AlB2-type lutetium diboride in P6/mmm by r²SCAN => Young's modulus 415 GPa, Poisson ratio 0.12, density 9.79 g/cm³, hydrostatic bulk modulus 183 GPa, universal anisotropy index 0.04, bulk over shear modulus 0.99; vs lab value: density 9.656 g/cm³ (X-ray density)